{"formula": "Hg3TaOF5", "sg": "P1", "xc": "the Bethe-Salpeter equation (on r2SCAN's bands)", "BSE binding energy of the lowest singlet exciton [eV]": 0.628, "energy of the first bright exciton relative to the lowest singlet exciton [meV]": 0.000, "energy of the first non-dark singlet exciton relative to the lowest singlet [meV]": 0.000, "total oscillator strength of the lowest bright exciton [per nm³]": 6.67, "polarization-maximized oscillator strength of the lowest bright excitonic transition [per nm³]": 20.0, "exciton singlet–triplet splitting [meV]": 459.7}
{"formula": "GaAsH2Cl2", "sg": "Imm2", "xc": "the Bethe-Salpeter equation (on r2SCAN's bands)", "BSE binding energy of the lowest singlet exciton [eV]": 0.888, "energy of the first bright exciton relative to the lowest singlet exciton [meV]": 0.000, "total oscillator strength of the lowest bright exciton [per nm³]": 5.43, "polarization-maximized oscillator strength of the lowest bright excitonic transition [per nm³]": 16.3, "exciton singlet–triplet splitting [meV]": 204.2}
{"formula": "LiAsF6", "sg": "R-3", "case": "gap: G0W0", "xc": "the Bethe-Salpeter equation (on r2SCAN's bands)", "BSE binding energy of the lowest singlet exciton [eV]": 3.581, "energy of the first bright exciton relative to the lowest singlet exciton [meV]": 1019, "total oscillator strength of the lowest bright exciton [per nm³]": 1.16, "polarization-maximized oscillator strength of the lowest bright excitonic transition [per nm³]": 3.5, "exciton singlet–triplet splitting [meV]": 445.2}
{"formula": "VLi3O4", "sg": "Pmn2_1", "case": "gap: G0W0", "xc": "the Bethe-Salpeter equation (on r2SCAN's bands)", "BSE binding energy of the lowest singlet exciton [eV]": 2.808, "energy of the first bright exciton relative to the lowest singlet exciton [meV]": 328, "energy of the first non-dark singlet exciton relative to the lowest singlet [meV]": 318, "total oscillator strength of the lowest bright exciton [per nm³]": 0.23, "polarization-maximized oscillator strength of the lowest bright excitonic transition [per nm³]": 0.7, "exciton singlet–triplet splitting [meV]": 367.0}
{"formula": "GeSF2", "sg": "I-4m2", "xc": "the Bethe-Salpeter equation (on r2SCAN's bands)", "BSE binding energy of the lowest singlet exciton [eV]": 0.347, "energy of the first bright exciton relative to the lowest singlet exciton [meV]": 0.000, "total oscillator strength of the lowest bright exciton [per nm³]": 0.23}
{"formula": "SbO2H2Br", "sg": "Fmm2", "xc": "the Bethe-Salpeter equation (on r2SCAN's bands)", "BSE binding energy of the lowest singlet exciton [eV]": 1.150, "energy of the first bright exciton relative to the lowest singlet exciton [meV]": 0.000, "energy of the first non-dark singlet exciton relative to the lowest singlet [meV]": 0.000, "total oscillator strength of the lowest bright exciton [per nm³]": 10.72, "polarization-maximized oscillator strength of the lowest bright excitonic transition [per nm³]": 32.2, "exciton singlet–triplet splitting [meV]": 302.9}
{"formula": "Rb2LuInF6", "sg": "R-3", "xc": "the Bethe-Salpeter equation (on r2SCAN's bands)", "BSE binding energy of the lowest singlet exciton [eV]": 1.296, "energy of the first bright exciton relative to the lowest singlet exciton [meV]": 0.000, "total oscillator strength of the lowest bright exciton [per nm³]": 2.97, "exciton singlet–triplet splitting [meV]": 1682.5}
{"formula": "GeBrF", "sg": "Pnma", "xc": "the Bethe-Salpeter equation (on r2SCAN's bands)", "BSE binding energy of the lowest singlet exciton [eV]": 0.593, "energy of the first bright exciton relative to the lowest singlet exciton [meV]": 0.000, "total oscillator strength of the lowest bright exciton [per nm³]": 13.49, "polarization-maximized oscillator strength of the lowest bright excitonic transition [per nm³]": 40.5, "exciton singlet–triplet splitting [meV]": 271.7}
{"formula": "ThNF", "sg": "P4/nmm", "xc": "the Bethe-Salpeter equation (on r2SCAN's bands)", "BSE binding energy of the lowest singlet exciton [eV]": 0.516, "energy of the first bright exciton relative to the lowest singlet exciton [meV]": 177, "total oscillator strength of the lowest bright exciton [per nm³]": 1.03, "polarization-maximized oscillator strength of the lowest bright excitonic transition [per nm³]": 1.5, "exciton singlet–triplet splitting [meV]": 76.9}
{"formula": "RhMgKF6", "sg": "P312", "xc": "the Bethe-Salpeter equation (on r2SCAN's bands)", "BSE binding energy of the lowest singlet exciton [eV]": 5.089, "energy of the first non-dark singlet exciton relative to the lowest singlet [meV]": 3736, "exciton singlet–triplet splitting [meV]": 607.8}
{"formula": "HgSrCl4", "sg": "I4_1/a", "xc": "the Bethe-Salpeter equation (on r2SCAN's bands)", "BSE binding energy of the lowest singlet exciton [eV]": 0.829, "energy of the first bright exciton relative to the lowest singlet exciton [meV]": 0.000, "total oscillator strength of the lowest bright exciton [per nm³]": 1.11, "polarization-maximized oscillator strength of the lowest bright excitonic transition [per nm³]": 3.3, "exciton singlet–triplet splitting [meV]": 701.4}
{"formula": "SnBrF3", "sg": "P4/nmm", "xc": "the Bethe-Salpeter equation (on r2SCAN's bands)", "BSE binding energy of the lowest singlet exciton [eV]": 1.046, "energy of the first bright exciton relative to the lowest singlet exciton [meV]": 0.000, "total oscillator strength of the lowest bright exciton [per nm³]": 0.22, "polarization-maximized oscillator strength of the lowest bright excitonic transition [per nm³]": 0.3, "exciton singlet–triplet splitting [meV]": 314.4}
{"formula": "LiLuCl4", "sg": "P2/c", "xc": "the Bethe-Salpeter equation (on r2SCAN's bands)", "BSE binding energy of the lowest singlet exciton [eV]": 1.436, "exciton singlet–triplet splitting [meV]": 221.8}
{"formula": "ScCsO2", "sg": "Pna2_1", "case": "gap: G0W0", "xc": "the Bethe-Salpeter equation (on r2SCAN's bands)", "BSE binding energy of the lowest singlet exciton [eV]": 0.482, "energy of the first non-dark singlet exciton relative to the lowest singlet [meV]": 240, "exciton singlet–triplet splitting [meV]": 40.2}
{"formula": "SbClF2", "sg": "Cm", "xc": "the Bethe-Salpeter equation (on r2SCAN's bands)", "BSE binding energy of the lowest singlet exciton [eV]": 1.536, "energy of the first bright exciton relative to the lowest singlet exciton [meV]": 62, "total oscillator strength of the lowest bright exciton [per nm³]": 1.65, "polarization-maximized oscillator strength of the lowest bright excitonic transition [per nm³]": 5.0, "exciton singlet–triplet splitting [meV]": 1116.6}
{"formula": "TiGe2TeF6", "sg": "P1", "xc": "the Bethe-Salpeter equation (on r2SCAN's bands)", "BSE binding energy of the lowest singlet exciton [eV]": 0.496, "exciton singlet–triplet splitting [meV]": 1.9}
{"formula": "vacancy-ordered double perovskite Rb2TeCl6", "case": "gap: HSE06", "xc": "the Bethe-Salpeter equation (on r2SCAN's bands)", "BSE binding energy of the lowest singlet exciton [eV]": 0.769, "energy of the first bright exciton relative to the lowest singlet exciton [meV]": 0.000, "energy of the first non-dark singlet exciton relative to the lowest singlet [meV]": 0.000, "total oscillator strength of the lowest bright exciton [per nm³]": 1.56, "polarization-maximized oscillator strength of the lowest bright excitonic transition [per nm³]": 1.6, "exciton singlet–triplet splitting [meV]": 1046.3}
{"formula": "WCs2O4", "sg": "Pnma", "case": "gap: G0W0", "xc": "the Bethe-Salpeter equation (on r2SCAN's bands)", "BSE binding energy of the lowest singlet exciton [eV]": 2.764, "energy of the first bright exciton relative to the lowest singlet exciton [meV]": 324, "energy of the first non-dark singlet exciton relative to the lowest singlet [meV]": 324, "total oscillator strength of the lowest bright exciton [per nm³]": 0.10, "polarization-maximized oscillator strength of the lowest bright excitonic transition [per nm³]": 0.3, "exciton singlet–triplet splitting [meV]": 420.4}
{"formula": "WSnO4", "sg": "Cc", "case": "gap: G0W0", "xc": "the Bethe-Salpeter equation (on r2SCAN's bands)", "BSE binding energy of the lowest singlet exciton [eV]": 0.192, "energy of the first non-dark singlet exciton relative to the lowest singlet [meV]": 159, "exciton singlet–triplet splitting [meV]": 6.6}
{"formula": "Zr3K2O7", "sg": "P2_1/m", "case": "gap: G0W0", "xc": "the Bethe-Salpeter equation (on r2SCAN's bands)", "BSE binding energy of the lowest singlet exciton [eV]": 1.431, "energy of the first bright exciton relative to the lowest singlet exciton [meV]": 232, "energy of the first non-dark singlet exciton relative to the lowest singlet [meV]": 232, "total oscillator strength of the lowest bright exciton [per nm³]": 0.13, "polarization-maximized oscillator strength of the lowest bright excitonic transition [per nm³]": 0.4}
{"formula": "Y2UO6", "sg": "Immm", "xc": "the Bethe-Salpeter equation (on r2SCAN's bands)", "BSE binding energy of the lowest singlet exciton [eV]": 0.690, "exciton singlet–triplet splitting [meV]": 14.3}
{"formula": "P2TeO7", "sg": "P-1", "case": "gap: G0W0", "xc": "the Bethe-Salpeter equation (on r2SCAN's bands)", "BSE binding energy of the lowest singlet exciton [eV]": 0.876, "energy of the first bright exciton relative to the lowest singlet exciton [meV]": 0.000, "energy of the first non-dark singlet exciton relative to the lowest singlet [meV]": 0.000, "total oscillator strength of the lowest bright exciton [per nm³]": 2.46, "polarization-maximized oscillator strength of the lowest bright excitonic transition [per nm³]": 7.4, "exciton singlet–triplet splitting [meV]": 691.5}
{"formula": "GeS2", "sg": "P42/nmc", "case": "gap: G0W0", "xc": "the Bethe-Salpeter equation (on r2SCAN's bands)", "BSE binding energy of the lowest singlet exciton [eV]": 0.245}
{"formula": "GaOCl", "sg": "Pca2_1", "xc": "the Bethe-Salpeter equation (on r2SCAN's bands)", "BSE binding energy of the lowest singlet exciton [eV]": 0.740, "energy of the first bright exciton relative to the lowest singlet exciton [meV]": 0.000, "total oscillator strength of the lowest bright exciton [per nm³]": 0.31, "polarization-maximized oscillator strength of the lowest bright excitonic transition [per nm³]": 0.9}